Calculated properties

Au2Ag8In (C2/m), (001) surface, 6.2 Å film by DFT-r2SCAN → workfunction 4.35 eV
Fe2CoNi (110) (Pmmm, orthorhombic), 4.0 Å thick by DFT-PBEsol → workfunction 4.92 eV
FeAs, (001) film, about 9 Å thick by DFT-HSE06 (remark: not the ground state; doubtful) → workfunction 4.81 eV
RuCuZn2 (Fm-3m), (110) surface, 6.2 Å film by DFT-r2SCAN → workfunction 4.83 eV
TaRh2 (I41/amd), (101) surface, 7.6 Å film by DFT-HSE06 → workfunction 4.26 eV
La2Zr3Zn2 (R3m), (11-20) surface, 7.6 Å film by DFT-HSE06 → workfunction 3.35 eV
LaScPd2 (110) (P4/mmm, tetragonal), 9.5 Å thick by DFT-HSE06 → workfunction 2.91 eV
TaRhCoZn (100) (I-4m2, tetragonal), 4.0 Å thick by DFT-HSE06 → workfunction 4.75 eV
Au8Cu (001) (I4/mmm, tetragonal), 7.9 Å thick by DFT-r2SCAN → workfunction 4.96 eV
Y5NiAu4 (110) (P4/mmm, tetragonal), 9.9 Å thick by r²SCAN+rVV10 → workfunction 3.40 eV
NbPd2 (110) (I4/mmm, tetragonal), 4.7 Å thick by SCAN+rVV10 → workfunction 4.69 eV
Ta4Nb3 (0001) (R-3m, rhombohedral), 6.6 Å thick by DFT (LDA) → workfunction 4.04 eV